Relaxed structures from a DFT study of the recoil ejection of O from the surface of initially bare Ru(10-10), then modified (added O: 6.5 per nm²)

They can include metastable forms, forms that only their symmetry keeps from distorting, and reference structures, such as a clean host or a free molecule. Many lattices were held, and may come from another functional. Learned potentials proposed many of the starting structures, and made any amorphous part.

A slab (6 O and 64 Ru atoms), relaxed in r2SCAN with the first 16 atoms held:
70
Lattice="10.788 0 0 0 8.5036 0 0 0 22.7" pbc="T T F"
Ru 0 1.063 2
Ru 2.697 1.063 2
Ru 5.394 1.063 2
Ru 8.091 1.063 2
Ru 0 5.315 2
Ru 2.697 5.315 2
Ru 5.394 5.315 2
Ru 8.091 5.315 2
Ru 1.349 3.189 2.779
Ru 4.045 3.189 2.779
Ru 6.742 3.189 2.779
Ru 9.44 3.189 2.779
Ru 1.349 7.441 2.779
Ru 4.045 7.441 2.779
Ru 6.742 7.441 2.779
Ru 9.44 7.441 2.779
Ru 1.347 1.062 4.278
Ru 4.046 1.059 4.274
Ru 6.743 1.069 4.277
Ru 9.438 1.064 4.272
Ru 1.354 5.309 4.279
Ru 4.045 5.319 4.286
Ru 6.733 5.314 4.28
Ru 9.441 5.321 4.287
Ru 2.697 7.445 5.05
Ru 2.703 3.189 5.053
Ru 5.394 3.181 5.062
Ru 8.089 3.19 5.069
Ru 10.786 3.185 5.057
Ru -0.001 7.44 5.061
Ru 5.396 7.442 5.066
Ru 8.082 7.439 5.067
Ru -0.001 1.058 6.675
Ru 2.697 1.058 6.67
Ru 5.396 1.062 6.687
Ru 8.096 1.068 6.678
Ru 0 5.31 6.659
Ru 2.7 5.315 6.658
Ru 5.401 5.318 6.678
Ru 8.079 5.315 6.691
Ru 1.355 3.146 7.434
Ru 4.053 3.193 7.368
Ru 6.742 3.205 7.437
Ru 9.438 3.226 7.387
Ru 1.341 7.414 7.363
Ru 4.038 7.449 7.438
Ru 6.747 7.462 7.4
Ru 9.433 7.456 7.415
Ru 1.353 0.991 8.947
Ru 1.367 5.288 8.948
Ru 6.746 1.027 8.986
Ru 4.058 1.08 8.984
Ru 9.431 1.082 8.971
Ru 4.014 5.305 8.961
Ru 6.722 5.323 9.019
Ru 9.471 5.313 8.985
Ru 0.135 3.213 9.691
Ru 2.61 3.249 9.684
Ru 2.773 7.44 9.735
Ru 5.244 7.434 9.731
Ru 10.727 7.467 9.714
Ru 5.482 3.193 9.758
Ru 7.977 3.174 9.758
Ru 8.24 7.429 9.76
O 3.944 2.221 10.678
O 9.539 2.234 10.664
O 6.676 6.506 10.679
O 1.407 8.464 10.716
O 6.728 1.955 10.756
O 9.529 6.228 10.774
